DFT results

Compound, Symmetry, System, Method, Remark, Surface energy γ [J/m2], measured
TiIrSi (010), "Pnma, no. 62", 7.7 Å thick film, GGA-PBEsol, -, 2.81, -
zinc-blende FeN, F-43m, "(110) surface, 7.5 Å film", r²SCAN, doubtful: it includes the strain energy of another functional's geometry, 1.79, -
zirconium(IV) oxide (ZrO₂), "P4₂/nmc, no. 137", "(100) facet, 9.1 Å thick film", WC, doubtful: it includes the strain energy of another functional's geometry, 1.51, "ZrO2 (tetragonal, P42/nmc): mean surface energy = 0.9 J/m² (nanostructure, surface enthalpy, nanocrystalline samples, area from XRD crystallite size, oxide melt solution calorimetry)"
nickel (Ni), -, "(110) facet, 18.4 Å thick film", r²SCAN, doubtful: it includes the strain energy of another functional's geometry, 2.56, "Ni (Fm-3m): mean surface energy = 1.94 J/m² (at melting point, in vacuum, zero creep)"
TaNbC2, R-3m, "(11-20) surface, 4.7 Å film", GGA-PBE, -, 3.28, -
hexagonal close-packed elemental lithium (0001), -, 5.0 Å thick film, MEAM (force field), -, 0.36, -
orthorhombic chromium monoboride (001), -, 5.8 Å thick film, PET-OMat-S (machine-learned potential), -, 3.88, -
cubic strontium disilicide (001), -, 6.5 Å thick film, r²SCAN, -, 0.92, -
theta-aluminum(III) oxide (100), -, 17.4 Å thick film, r2SCAN+D3(BJ)-ATM, -, 0.96, Al2O3 (phase not stated): mean surface energy = 0.905 J/m² (face)
CuAu-type NaBi (101), -, 16.9 Å thick film, GGA-PBE, -, 0.25, -
NaCl-type barium monoselenide (110), -, 11.6 Å thick film, MACE-MPA-0 (machine-learned potential), -, 0.61, -
Y2Sc3N5, Immm, "(010) surface, 4.7 Å film", MACE-MPA-0 (machine-learned potential), -, 0.94, -